Computed values

scalar-relativistic CCSD(T) run on free pair of neutral scandium and barium atoms, zero of energy at infinitely separated atoms, lowest electronic state obtained (remark: not checked against measurements) finished: interatomic potential energy U(r) at r = 0.4 Å = 3592.1 eV, interatomic potential energy U(r) at r = 0.45 Å = 2624.7 eV, interatomic potential energy U(r) at r = 0.5 Å = 1937.1 eV, interatomic potential energy U(r) at r = 0.6 Å = 1074.8 eV, interatomic potential energy U(r) at r = 0.7 Å = 642.0 eV, interatomic potential energy U(r) at r = 0.8 Å = 411.7 eV
scalar-relativistic r2SCAN run on free pair of neutral hydrogen and nickel atoms, zero of energy at infinitely separated atoms, lowest electronic state obtained (remark: not checked against measurements) finished: interatomic potential energy U(r) at r = 0.25 Å = 396.8 eV, interatomic potential energy U(r) at r = 0.3 Å = 255.7 eV, interatomic potential energy U(r) at r = 0.35 Å = 169.6 eV, interatomic potential energy U(r) at r = 0.4 Å = 115.5 eV, interatomic potential energy U(r) at r = 0.45 Å = 80.53 eV, interatomic potential energy U(r) at r = 0.5 Å = 57.30 eV
scalar-relativistic CCSD(T) run on an isolated pair of neutral F and Mo atoms, lowest electronic state found, relative to the separate atoms (remark: not checked against measurements) finished: interatomic potential energy U(r) at r = 0.7 Å = 234.1 eV, interatomic potential energy U(r) at r = 0.8 Å = 132.1 eV, interatomic potential energy U(r) at r = 0.9 Å = 76.81 eV, interatomic potential energy U(r) at r = 1 Å = 45.57 eV, interatomic potential energy U(r) at r = 1.1 Å = 26.56 eV, interatomic potential energy U(r) at r = 1.2 Å = 14.56 eV
scalar-relativistic PBE0 run on free pair of neutral lithium and antimony atoms, zero of energy at infinitely separated atoms, lowest electronic state obtained (remark: not checked against measurements) finished: interatomic potential energy U(r) at r = 0.35 Å = 893.4 eV, interatomic potential energy U(r) at r = 0.4 Å = 636.9 eV, interatomic potential energy U(r) at r = 0.45 Å = 470.2 eV, interatomic potential energy U(r) at r = 0.5 Å = 357.5 eV, interatomic potential energy U(r) at r = 0.6 Å = 217.1 eV, interatomic potential energy U(r) at r = 0.7 Å = 133.9 eV
scalar-relativistic ωB97M-V run on free pair of neutral carbon and magnesium atoms, zero of energy at infinitely separated atoms, lowest electronic state obtained (remark: not checked against measurements) finished: interatomic potential energy U(r) at r = 0.7 Å = 77.00 eV, interatomic potential energy U(r) at r = 0.8 Å = 49.77 eV, interatomic potential energy U(r) at r = 0.9 Å = 33.84 eV, interatomic potential energy U(r) at r = 1 Å = 23.74 eV, interatomic potential energy U(r) at r = 1.1 Å = 16.80 eV, interatomic potential energy U(r) at r = 1.2 Å = 11.75 eV
scalar-relativistic ωB97M-V run on free pair of neutral copper and silver atoms, zero of energy at infinitely separated atoms, lowest electronic state obtained (remark: not checked against measurements) finished: interatomic potential energy U(r) at r = 0.7 Å = 609.6 eV, interatomic potential energy U(r) at r = 0.8 Å = 365.9 eV, interatomic potential energy U(r) at r = 0.9 Å = 228.8 eV, interatomic potential energy U(r) at r = 1 Å = 145.4 eV, interatomic potential energy U(r) at r = 1.1 Å = 92.89 eV, interatomic potential energy U(r) at r = 1.2 Å = 59.28 eV
scalar-relativistic r2SCAN run on an isolated pair of neutral Mg and Sb atoms, lowest electronic state found, relative to the separate atoms (remark: not checked against measurements) finished: interatomic potential energy U(r) at r = 0.6 Å = 679.3 eV, interatomic potential energy U(r) at r = 0.7 Å = 423.6 eV, interatomic potential energy U(r) at r = 0.8 Å = 267.3 eV, interatomic potential energy U(r) at r = 0.9 Å = 166.7 eV, interatomic potential energy U(r) at r = 1 Å = 105.6 eV, interatomic potential energy U(r) at r = 1.1 Å = 68.88 eV
scalar-relativistic LDA run on free pair of neutral neon and silicon atoms, zero of energy at infinitely separated atoms, lowest electronic state obtained (remark: not checked against measurements) finished: interatomic potential energy U(r) at r = 0.1 Å = 10463.7 eV, interatomic potential energy U(r) at r = 0.125 Å = 7346.7 eV, interatomic potential energy U(r) at r = 0.15 Å = 5430.3 eV, interatomic potential energy U(r) at r = 0.2 Å = 3244.6 eV, interatomic potential energy U(r) at r = 0.25 Å = 2059.4 eV, interatomic potential energy U(r) at r = 0.3 Å = 1361.9 eV